Task: estimate the LAK on r2SCAN+rVV10 geometries result for HfS2 (P-3m1) with Re on 11.1% of the Hf sites (1.7×10²¹ cm⁻³) (bulk layered crystal, periodic array of neutral dopants, at the undoped r2SCAN+rVV10 lattice, no spin-orbit coupling) (remark: not checked against measurements).
Answer: band center of the lowest minority-spin Re d-derived CB state above the valence-band maximum 1.86 eV, bottom of the lowest minority-spin Re d level in the conduction band, above the valence band edge 1.49 eV, top of the lowest Re d level for minority spin inside the conduction band, VBM-referenced 2.42 eV, occupation of the lowest minority-spin Re d level in the conduction band 0.0 % and Re weight of the lowest minority-spin Re d level in the conduction band 46 %